DFT results

* Mn2CoPt2Ni11 (space group Pmmm), neutral Ni vacancy (site 1 of 4), 32-atom cell: r²SCAN density of states within about 0.4 eV of the Fermi level 0.866 states/eV per atom, spin polarisation near the Fermi level -59.21 %, net spin moment of the cell 36.07 μB, largest spin moment on one atom 3.811 μB
* GaSeF (space group Pnnm, no. 58): HSE06+D3 volume 20 Å³/atom
* Ti₂RuRh (space group Fm3̄m, no. 225), neutral interstitial H atom, 32-atom cell: MS1 density of states within about 0.4 eV of the Fermi level 0.835 states/eV per atom
* (110)-oriented SrMoF₆ surface (space group I4/m, no. 87), 4.3 Å film: AM05 work function 3.8 eV
* V₂NbMoS₈ (space group Imm2, no. 44), Hf substituting for vanadium, 1 in 4: rVV10 density of states within about 0.4 eV of the Fermi level 0.489 states/eV per atom, spin polarisation near the Fermi level 20.89 %, net spin moment of the cell 3.113 μB, largest spin moment on one atom 0.893 μB
* Hf2TiSe4Te2, neutral Te vacancy (next to 1 Hf and 2 Ti) in a sheet, 27-atom cell, from the pure elements: r²SCAN defect formation energy 1.8 eV
* Rh₂AgZn₃ (space group Cmmm, no. 65), neutral Ag vacancy, 24-atom cell: r²SCAN density of states within about 0.4 eV of the Fermi level 0.255 states/eV per atom
* TiMo₂S₃Se₃ (space group Cm, no. 8), two-dimensional crystal, 1 layer: rVV10 energy of formation -0.8 eV/atom